Q: What does r²SCAN+rVV10 give for SiAs2Se5 (P21/m)?
A: The volume is 25.8 Å³ per atom.

Q: What does r²SCAN+rVV10 give for O5 Sn1 W1 (Pnna, no. 52)?
A: The density ρ is 7.76 g cm⁻³, the E_hull (compound itself excluded from the hull) is 107 meV atom⁻¹ and the crystal binding energy relative to isolated atoms is 5.79 eV atom⁻¹.

Task: estimate the DFT-r2SCAN result for Ge1 N1 (R3̄, no. 148).
Answer: density ρ 4.85 g cm⁻³, E_hull (compound itself excluded from the hull) 153 meV atom⁻¹ and crystal binding energy relative to isolated atoms 4.32 eV atom⁻¹

Q: What does r²SCAN+rVV10 give for the (111) facet of Ba1 S5 V2 (Pmmn, no. 59)?
A: The surface energy γ is 0.53 J/m².

Q: What does r²SCAN+rVV10 give for Ag1 Bi1 Hg1 Sn1 Sr2 (P3m1, no. 156)?
A: The volume is 28.8 Å³ per atom.

Q: What does DFT-r2SCAN give for the (101̄1) facet of Co9 Ti2 W1 (P3̄m1, no. 164)?
A: The E_vac − EF is 4.50 eV.

Task: estimate the PET-OMat, harmonic, on a structure that the potential relaxed and DFT didn't result for Bi2MnHfS6 (C2/m).
Answer: lowest Γ-point optical phonon frequency from a machine-learned potential (negative if imaginary) 34 cm-1, highest zone-centre mode wavenumber from an ML force field neglecting LO/TO splitting 330 cm-1, phonon ω_min over cell-doubling q (ML potential, < 0 if imaginary) 24 cm-1, frequency of the most unstable phonon mode with a machine-learned interatomic potential (negative, or 0 if all modes are stable) 0 cm-1, upper limit of the phonon spectrum predicted by an ML potential 340 cm-1 and average phonon frequency from a machine-learning interatomic potential 164 cm-1

Task: estimate the r²SCAN+U result for BiNiO3 (R3).
Answer: bulk modulus B0 137 GPa